DFT results

| formula | case | theory | remark | log10 of the Eyring rate per bond in s⁻¹ (80 °C, 1 mol/L of etchant) |
|---|---|---|---|---|
| oxidation of the Ge-Ge bond in the SiGe cluster model Ge(SiH₃)₂(OH)-GeH₃ by aqueous H₂O₂ | +3 explicit H2O, 1 M etchant, 1-step oxidation | r2SCAN-D4/SMD//B3LYP-D4 | this method missed its lab check; the change with temperature is unreliable; B3LYP-D4 and ωB97M-V disagree, so the saddle may be misplaced; ωB97M-V's barriers for Ge and SiGe are far above those from measured etch rates | -2.4 |